Simulation summary

hydroxyl-covered β-Ga2O3(010) slab with 5.8 terminal and 5.8 bridging OH per nm² of surface, C atom (in C9H21O3Ti; bonded to H, O and 2 C; C-O 1.41 Å, C-C 1.52 Å) of the adsorbed product of the step O-H* + Ti(OiPr)4 → O-Ti(OiPr)3* + iPrOH, θ = 0.73 nm⁻² by HSE06 ΔSCF on r2SCAN+rVV10 geometries (remark: not checked against measurements; the product may have lower forms) → core-level C 1s binding-energy shift (relative to C bonded to H, O and 2 C in gaseous Ti(OiPr)4) 0.24 eV
splitting of surface-bound SiH2Cl2 into surface-bound SiH2Cl and Cl on the Ni/Si-terminated (111) face of NiSi already carrying 8.6 CO adsorbates per square nanometer, 1.16 nm² of surface per periodic cell by optB88-vdW//rev-vdW-DF2 (remark: the same calculation in rev-vdW-DF2 missed its lab check on clean surfaces' barriers; the barrier may be too high, as the path starts above the reactants' lowest state; the layer rearranges into a higher form than its reference, and a lower one may exist; the clean surface's value is doubtful; it binds differently on the clean surface) → energy of the transition state less that on the clean surface, both relative to the gas 2.80 eV